{"formula": "an O vacancy with added F near the interface of amorphous HfO2 on amorphous Al2O3", "case": "0.9 Å into the amorphous Al2O3 from interface 1", "xc": "HISS", "remark": "one site in one model; a lower structure may be missing; not checked against measurements", "binding energy of F relative to a free F atom (positive if bound), Fermi level at the VBM of amorphous HfO2 [eV]": 3.01, "energy released on binding a free F atom, with the Fermi level at mid-gap of amorphous HfO2 [eV]": 6.19}
{"formula": "F added to a regular Ge-Ge bond near the nitridated GeO2/Ge(001) interface", "case": "1.1 Å into the Ge from interface 2", "xc": "HSE", "remark": "one site in one model; the passivant doesn't stay bonded at the defect; not checked against measurements", "E_b vs. free F atom (E_F = E_C of Ge, positive if bound) [eV]": 3.33}